4H-carborundum in P6$_3$mc, #186, Fe interstitial defect (Fe$_{i}$), 4H polytype, -2 charge state, defect concentration 1×10²⁰ cm⁻³, free-carrier scattering neglected, directionally averaged | HSE06 (partly with r2SCAN force constants) + T-matrix and Boltzmann transport (remark: the same calculation in r2SCAN missed its lab check on dopants that give free carriers; the defect's scattering is probably a little low; from a small supercell, whose images affect the defect strongly) | lattice thermal conductivity at 200 K: 344 W/(m K) | lattice thermal conductivity at 400 K: 152 W/(m K) | lattice thermal conductivity at 600 K: 104 W/(m K)